Formula & Symmetry & Case & Method & Remark & Result \\
\hline
F/NH-terminated a-Si₃N₄ (4.3 F/nm², 4.3 NH/nm²) & - & etch step (*N)2SiF2 + CF4(g) → (*N)SiF3 + *N(CF3) (CF4 breaking the Si-N back bond; once the site has reacted with 1 HF), site: Si, initial bonds: F 1.58 Å, F 1.58 Å, N 1.72 Å, N 1.74 Å, bond broken: 1.72 Å, cell area: 1.16 nm² & r²SCAN+rVV10 & not checked against measurements; its edge-sharing tetrahedra may be unusually reactive; one patch of a glass that a learned potential made; one site of one small amorphous model; the surface is metastable, as it has a lower form & reaction energy from separated reactants to product -0.95 eV \\
ruthenium monoaluminide & Pm-3m, #221 & substitutional Sn impurity at the Ru site (SnRu), rich conditions defined by equilibrium with the elemental solids or by vacancy formation energies falling to zero, other intermetallic or compound phases disregarded & r2SCAN & not checked against measurements; may not be converged with the cell's size & solution energy of Sn under Ru-rich conditions, relative to bulk Sn 1.03 eV; solution energy of Sn under Al-rich conditions, relative to bulk Sn -0.39 eV \\
the reaction AlH2(N(CH3)2)* → AlH2* + N(CH3)2* on Al-terminated Al3Ti(110) & - & - & harmonic transition-state theory on optB88-vdW//rev-vdW-DF2 & the same calculation in rev-vdW-DF2 missed its lab check on barriers & log10 of the forward rate constant in s⁻¹ at 200 °C 4.2; log10 of the forward rate constant in s⁻¹ at 300 °C 5.8; log10 of the forward rate constant in s⁻¹ at 400 °C 6.9; log10 of the backward rate constant in site⁻¹ s⁻¹ at 300 °C and unit coverages 8.1; log10 of the reactive sticking coefficient at 300 °C 0.0 \\
reaction AlCl* → Al* + Cl* on Al-terminated θ-CuAl2(001) & - & - & RPBE//rev-vdW-DF2 & - & forward activation barrier from the adsorbed reactant 0.10 eV; energy of the activated complex relative to the reactant in the gas phase -1.23 eV \\
Ru(0001), with a full layer of H in fcc hollows & - & C atom (in C9H24NO3Si, which has no bond to the surface; bonded to 2 H, O and C; 3.9 Å above the adsorbate-free surface's top heavy atom) of reacted (3-aminopropyl)triethoxysilane (turned into C9H24NO3Si (with H from the slab, with no bond to the surface)), coverage 0.63 per nm² & RPBE ΔSCF on r²SCAN+rVV10 geometries & not checked against measurements; other products may be lower; the hole is probably overscreened in this small cell & core-level C 1s binding-energy shift (relative to C bonded to 2 H, O and C in gaseous APTES, after adding the adsorbate-free surface's work function) -0.36 eV \\
CCH₂CH₂CHCCH₂CHC(a) → CCH₂CH₂CCCH₂CHC(a) + H(a) on the Ir(211) facet & - & - & harmonic transition-state theory on optB88-vdW//rev-vdW-DF2 & the same calculation in rev-vdW-DF2 missed its lab check on barriers & log10 of the forward rate constant in s⁻¹ at 200 °C 2.0; log10 of the forward rate constant in s⁻¹ at 300 °C 4.0; log10 of the forward rate constant in s⁻¹ at 400 °C 5.3; log10 of the backward rate constant in site⁻¹ s⁻¹ at 300 °C and unit coverages -2.6 \\
bare MgO(100) & - & surface O atom (bonded to H and 5 Mg; donating an H bond to Cl; 0.1 Å above the adsorbate-free surface's top heavy atom) beside reacted HCl (split into Cl (on Mg) and H (on O)), coverage 0.71 per nm² & r²SCAN on r²SCAN+rVV10 geometries & other products may be lower & O Bader charge (ground state) -1.58 e; O Bader charge (core-hole state, incl. hole charge) -0.96 e \\
nitrogen substituting for oxygen in amorphous In₂O₃ & - & former O site (4 × In, originally 2.06, 2.08, 2.19, 2.24 Å), EF at CB edge, vs. 1/2 N₂ and 1/2 O₂ & r2SCAN & a learned potential made the glass; not checked against measurements, and a related check on crystals missed; a single hole may be bound too weakly; one site in one model & formation energy at charge 0 5.04 eV \\
N,N'-diisopropyl-N'',N''-dimethylguanidine adsorbed on α-cristobalite SiO2(101) with 4.9 single silanols per nm² & - & coverage 0.61 per nm², reacted: C9H22N3 (with H from the surface, unbound) & HSE06-D3//r²SCAN+rVV10 & the same calculation in r2SCAN+rVV10 missed its lab check; other products may be lower & adsorption energy with surface reaction, referenced to the gas-phase molecule (exothermic negative) -1.49 eV \\
the aqueous cleavage of the Si-N bond of Si(NH2)2F-NHSiH3 (a cluster model of silicon nitride) by water (helped by H2PO4⁻) & - & 3 further explicit waters, etchant at 1 mol/L, associative path & PBE0-D3(BJ)/SMD//B3LYP-D4 & this method missed its lab check; in ωB97M-V/SMD it lies below a neighboring minimum, so is no barrier from that side & ΔG(separated reactants → TS2) at 25 °C (H transfer) 11.3 kJ/mol; Gibbs energy ΔG of transition state 3 (hydrogen transfer step) with respect to infinitely separated reactants at 25 °C -6.5 kJ/mol; Gibbs energy of the sixth transition state relative to the separated reactants (H transfer, 25 °C) -22.4 kJ/mol \\
gas-phase reaction Hf(CH3)2Cp2 + cyclo[OSiH2OSiH2OSiH2] → Hf(OSiH2OSiH2OSiH2(cyclo[CHCHCHCHCH]))(CH3)2Cp & - & second reactant: a molecular model of a siloxane ring of three Si; surface modeled: silica & ωB97X-D3(BJ) & - & Hf–C bond distance (reacting bond, first reactant) 2.50 Å; MBO(Hf–C) for the reacting bond in the first reactant 1.67; first reactant's Hirshfeld charge on hafnium 0.53 e; d(Si–O) of the reacting bond in the second reactant 1.64 Å; Mayer bond order of the reacting Si-O bond in the second reactant 1.11; partial atomic charge (Hirshfeld) on the reacting silicon of the second reactant 0.51 e \\
gas-phase reaction Nb(NtBu)F3 → Nb(NtBu)F2 + F & - & - & a collision-limit estimate on PBE0-D3(BJ) & not checked against measurements & log10 of an upper bound on the high-pressure rate constant in s⁻¹ at 200 °C -46.9; log10 of an upper bound on the high-pressure rate constant in s⁻¹ at 300 °C -35.6; log10 of an upper bound on the high-pressure rate constant in s⁻¹ at 400 °C -27.7 \\